Calculated properties

r2SCAN+D3(BJ) run on VSTe (space group P3m1, trigonal), constrained to the SnSTe lattice finished: net magnetic moment = 0.4 μB/atom
LDA run on intermetallic Ta5Fe (space group P4/mmm, tetragonal) finished: net magnetic moment = 0.1 μB/atom
r²SCAN run on Nb2Ti2CN3 (space group Pm), on the lattice of Nb2W2CN3 finished: net magnetic moment = 0.3 μB/atom
r2SCAN+SOC run on Hf2V2CN3 (space group P4/mmm, tetragonal) (remark: doubtful) finished: net magnetic moment = 0.4 μB/atom
r2SCAN+rVV10 run on AcCuF6 (space group C2/m), at 2.5 GPa finished: net magnetic moment = 0.0 μB/atom
LDA run on MnCd3Se4 (manganese cadmium selenide) (space group P-42m, tetragonal) finished: net magnetic moment = 0.0 μB/atom
LDA run on intermetallic CoNi2 (space group I4/mmm, tetragonal), under biaxial strain of +1% in the (001) plane finished: net magnetic moment = 1.0 μB/atom
LDA run on LuOsH6 (lutetium osmium hydride) (space group R-3m, rhombohedral) finished: net magnetic moment = 0.0 μB/atom
r²SCAN run on NaFeI4 (sodium iron iodide) (space group I-4, tetragonal) finished: net magnetic moment = 0.0 μB/atom
PBEsol run on intermetallic Co2ZnSn (space group Fm-3m, cubic), under biaxial strain of +2.4% in the (110) plane finished: net magnetic moment = 0.1 μB/atom
r2SCAN+SOC run on intermetallic MgSm2Y (space group P4mm, tetragonal) finished: net magnetic moment = 3.5 μB/atom
r²SCAN run on Co2Si (cobalt silicide) (space group Fm-3m, cubic), under biaxial strain of -1% in the (001) plane finished: net magnetic moment = 0.3 μB/atom
r²SCAN run on V2Al3Zn3 (space group C222) finished: net magnetic moment = 0.4 μB/atom
r²SCAN run on CoAuAgIn2 (space group P3m1) finished: net magnetic moment = 0.3 μB/atom
r²SCAN run on intermetallic TiTaCoAl5 (space group P4/mmm, tetragonal) (remark: not the ground state) finished: net magnetic moment = 0.4 μB/atom
LDA run on intermetallic FeNi3 (space group I4/mmm, tetragonal) finished: net magnetic moment = 1.1 μB/atom; vs experiment: FeNi3 (Cu3Au type, Pm-3m): saturation moment per atom 1.2 μB (0 K, ordered state)
HSE06 run on In2Ni2Te (indium nickel telluride) (space group P-6m2, hexagonal) finished: net magnetic moment = 0.2 μB/atom
LDA run on MoNiRu (space group P-6m2), on the lattice of MoNiCu finished: net magnetic moment = 0.0 μB/atom
rVV10 run on VSnS2Se2 (space group P-3m1, trigonal), under biaxial strain of +2% in the (0001) plane finished: net magnetic moment = 0.2 μB/atom
r2SCAN+D3(BJ) run on Ca5VO6 (space group C2/m) (remark: not the ground state) finished: net magnetic moment = 0.2 μB/atom
r²SCAN run on Sr2MnO3 (strontium manganese oxide) (space group Immm, orthorhombic) finished: net magnetic moment = 0.6 μB/atom
WC run on intermetallic MgPd3Ni2 (space group P-3m1, trigonal) finished: net magnetic moment = 0.2 μB/atom
HSE06 run on intermetallic Co2RuSn (space group Fm-3m, cubic) finished: net magnetic moment = 1.5 μB/atom
HISS run on Ti2FeCoAl8 (space group I4/mmm) finished: net magnetic moment = 0.1 μB/atom
r²SCAN run on Gd2In (space group P63/mmc) finished: net magnetic moment = 5.1 μB/atom
AM05 run on V2Fe3Al (space group P4/mmm) finished: net magnetic moment = 0.1 μB/atom
r²SCAN run on intermetallic Sc3Co (space group P63/mmc, hexagonal), constrained to the Sc3Sn lattice (remark: doubtful: the run may have ended in a false, metastable or unconverged electronic or spin state) finished: net magnetic moment = 0.6 μB/atom
r²SCAN run on Pb2CrO4 (lead chromium oxide) (space group I4/mmm, tetragonal), constrained to the Ba2CrO4 lattice finished: net magnetic moment = 0.3 μB/atom
vdW-DF-cx+SOC run on TaFe2Rh (space group I4/mmm) finished: net magnetic moment = 1.0 μB/atom
rVV10 run on FeF4 (space group Cmmm), +1.5% uniaxial strain along [100] (remark: not the ground state) finished: net magnetic moment = 0.0 μB/atom
r²SCAN run on CrCuTe4 (chromium copper telluride) (space group P2/m, monoclinic) finished: net magnetic moment = 0.5 μB/atom
r2SCAN+rVV10 run on tetragonal Fe2B (space group I4/mcm, tetragonal), 8 GPa finished: net magnetic moment = 1.5 μB/atom; vs experiment: Fe2B (Al2Cu type, I4/mcm) at ambient pressure: saturation moment per atom 1.28 μB (bulk magnetic measurements)